Calculated properties

DFT (r2SCAN) predicts that tetragonal ordered SrZr0.75Ti0.25O3 (No. 123) has an incompressibility of 169 GPa.
Boltzmann equation in r²SCAN predicts that tetragonal SrZnPF (No. 129) has an off-diagonal share of the lattice thermal conductivity at 300 K from r2SCAN Boltzmann transport of 3.00 %, a ratio of largest to smallest principal lattice thermal conductivity at 300 K from the phonon Boltzmann equation at the r²SCAN level of 1.50, a smallest eigenvalue of the κL tensor at 300 K (r2SCAN-BTE) of 4.48 W/m-K, a r2SCAN Boltzmann-equation mean phonon linewidth relative to frequency at 300 K of 2.10 % and an average lattice thermal conductivity at 300 K from the Boltzmann transport equation with r2SCAN of 5.99 W/m-K.